First-principles data

- (2×2) phase of fcc-site O on Ir(111) at 1/4 ML coverage, surface Ir atom (bonded to 9 Ir, and to Al of the adsorbate; 1.2 Å below the adsorbate-free surface's top heavy atom) beside reacted AlMeCl2 (split into AlCl2 (on Ir and O) and CH3 (on O)), coverage = 0.98/nm2: r2SCAN ΔSCF on r2SCAN+rVV10 geometries (remark: its lab check passed, but had no case like this; other products may be lower) E_B(Ir 4f7/2) (E_F = 0, calibrated to one experimental line) 60.44 eV, E_B(Ir 4f7/2) − E_B(substrate Ir 4f7/2) -0.37 eV, initial-state term of ΔE_B(Ir 4f7/2) relative to the substrate line -0.50 eV, core-hole screening contribution to the Ir 4f7/2 BE shift relative to the substrate signal 0.13 eV